Computed values

compound; space group; theory; result
Cs2GeSiTe4; Fddd; r2SCAN+rVV10; "mean Bader charge on cesium atoms 0.79 e; mean Bader charge on germanium atoms 0.38 e; mean Bader charge on silicon atoms 0.86 e; mean Bader charge on tellurium atoms -0.71 e"
B2 MnZn; Pm-3m; r2SCAN; "mean Bader charge on manganese atoms 0.40 e; mean Bader charge on zinc atoms -0.40 e"
La5Co5Ga; Cmcm; r2SCAN; "mean Bader charge on lanthanum atoms 1.02 e; mean Bader charge on cobalt atoms -0.92 e; mean Bader charge on gallium atoms -0.52 e"
LiAgTe; F4̄3m, #216; r2SCAN; "mean Bader charge on lithium atoms 0.90 e; mean Bader charge on silver atoms -0.18 e; mean Bader charge on tellurium atoms -0.72 e"
Hf₃VGa₂N₂; P3m1, #156; r2SCAN; "mean Bader charge on hafnium atoms 1.55 e; mean Bader charge on vanadium atoms 1.22 e; mean Bader charge on gallium atoms -1.00 e; mean Bader charge on nitrogen atoms -1.93 e"
Y₈Ge₃PSe₃; R3̄m, #166; r2SCAN+rVV10; "mean Bader charge on yttrium atoms 1.64 e; mean Bader charge on germanium atoms -2.15 e; mean Bader charge on phosphorus atoms -1.95 e; mean Bader charge on selenium atoms -1.54 e"
Sr2ZnAl2; C2/m; r2SCAN; "mean Bader charge on strontium atoms 1.27 e; mean Bader charge on zinc atoms -0.98 e; mean Bader charge on aluminum atoms -0.78 e"
CuFeCr4Se8; F-43m; r2SCAN; "mean Bader charge on copper atoms 0.48 e; mean Bader charge on iron atoms 1.07 e; mean Bader charge on chromium atoms 1.26 e; mean Bader charge on selenium atoms -0.82 e"
K₄AgCu₃F₁₂; I4/mmm, #139; r2SCAN+U; "mean Bader charge on potassium atoms 0.90 e; mean Bader charge on silver atoms 1.18 e; mean Bader charge on copper atoms 1.46 e; mean Bader charge on fluorine atoms -0.76 e"
TlSn₂Br₅; I4/mcm, #140; r2SCAN+rVV10; "mean Bader charge on thallium atoms 0.72 e; mean Bader charge on tin atoms 1.18 e; mean Bader charge on bromine atoms -0.62 e"
C36 Laves phase TiCo₂; -; r2SCAN; "mean Bader charge on titanium atoms 1.33 e; mean Bader charge on cobalt atoms -0.67 e"
Ti5Fe4In; P4/mmm; r2SCAN; "mean Bader charge on titanium atoms 1.16 e; mean Bader charge on iron atoms -1.25 e; mean Bader charge on indium atoms -0.82 e"
CdF₄; C2/m, #12; r2SCAN+rVV10; "mean Bader charge on cadmium atoms 1.52 e; mean Bader charge on fluorine atoms -0.38 e"
Ti₃GaC; Pmmm, #47; r2SCAN; "mean Bader charge on titanium atoms 1.16 e; mean Bader charge on gallium atoms -1.27 e; mean Bader charge on carbon atoms -2.22 e"
Y₁₂Co₅Bi; Immm, #71; r2SCAN; "mean Bader charge on cobalt atoms -2.13 e; mean Bader charge on bismuth atoms -2.03 e"
Fe₃O₂F₄; P1, #1; r2SCAN+U; "mean Bader charge on iron atoms 1.86 e; mean Bader charge on oxygen atoms -1.21 e; mean Bader charge on fluorine atoms -0.79 e"
AuCrGeSe₃; Cmcm, #63; r2SCAN; "mean Bader charge on gold atoms -0.05 e; mean Bader charge on chromium atoms 1.27 e; mean Bader charge on germanium atoms 0.77 e; mean Bader charge on selenium atoms -0.66 e"
Na₁₄Ba₁₄CaN₆; Fm3̄m, #225; r2SCAN; "mean Bader charge on sodium atoms -0.35 e; mean Bader charge on barium atoms 1.04 e; mean Bader charge on calcium atoms 1.41 e; mean Bader charge on nitrogen atoms -1.85 e"
Ba3Au2Zn2; Immm; r2SCAN; "mean Bader charge on barium atoms 1.16 e; mean Bader charge on gold atoms -1.40 e; mean Bader charge on zinc atoms -0.34 e"
Hf₂RuPt; Cmcm, #63; r2SCAN; "mean Bader charge on hafnium atoms 1.73 e; mean Bader charge on ruthenium atoms -1.40 e; mean Bader charge on platinum atoms -2.07 e"
Sc₆CP₂S₃; C2/m, #12; r2SCAN; "mean Bader charge on scandium atoms 1.71 e; mean Bader charge on carbon atoms -2.24 e; mean Bader charge on phosphorus atoms -1.82 e; mean Bader charge on sulfur atoms -1.46 e"
Li₃Nb₄VO₁₂; P1, #1; r2SCAN+U; "mean Bader charge on lithium atoms 0.91 e; mean Bader charge on niobium atoms 2.77 e; mean Bader charge on vanadium atoms 1.62 e; mean Bader charge on oxygen atoms -1.29 e"
HfTa₂Nb₂; R3̄m, #166; r2SCAN; "mean Bader charge on hafnium atoms 0.89 e; mean Bader charge on tantalum atoms -0.30 e; mean Bader charge on niobium atoms -0.14 e"
Mg₂Pt₈As; P4/mmm, #123; r2SCAN; "mean Bader charge on magnesium atoms 1.67 e; mean Bader charge on platinum atoms -0.47 e; mean Bader charge on arsenic atoms 0.41 e"
La₄Y₃MgTe₈; R3̄m, #166; r2SCAN+rVV10; "mean Bader charge on lanthanum atoms 1.43 e; mean Bader charge on yttrium atoms 1.68 e; mean Bader charge on magnesium atoms 1.64 e; mean Bader charge on tellurium atoms -1.55 e"
CrV₃O₈; Cm, #8; r2SCAN+U; "mean Bader charge on chromium atoms 1.95 e; mean Bader charge on vanadium atoms 2.25 e; mean Bader charge on oxygen atoms -1.09 e"
Y₂CoRuSi₂; P4̄m2, #115; r2SCAN; "mean Bader charge on yttrium atoms 1.55 e; mean Bader charge on cobalt atoms -0.51 e; mean Bader charge on ruthenium atoms -1.31 e; mean Bader charge on silicon atoms -0.64 e"
La₆Rh₂IrPt; R3, #146; r2SCAN; "mean Bader charge on lanthanum atoms 1.21 e; mean Bader charge on rhodium atoms -1.72 e; mean Bader charge on iridium atoms -2.00 e; mean Bader charge on platinum atoms -1.81 e"
Hf₈C₃N₄; C2/m, #12; r2SCAN; "mean Bader charge on hafnium atoms 1.84 e; mean Bader charge on carbon atoms -2.26 e; mean Bader charge on nitrogen atoms -1.97 e"
Ni₂ZnAl₂; P3̄m1, #164; r2SCAN; "mean Bader charge on nickel atoms -1.77 e; mean Bader charge on zinc atoms 0.14 e; mean Bader charge on aluminum atoms 1.70 e"
MoNi₂Pt₉; P4/mmm, #123; r2SCAN; "mean Bader charge on molybdenum atoms 1.30 e; mean Bader charge on nickel atoms 0.53 e; mean Bader charge on platinum atoms -0.26 e"
MnIn2Br6Cl2; C2/m; r2SCAN+U+rVV10; "mean Bader charge on manganese atoms 1.39 e; mean Bader charge on indium atoms 1.50 e; mean Bader charge on bromine atoms -0.52 e; mean Bader charge on chlorine atoms -0.64 e"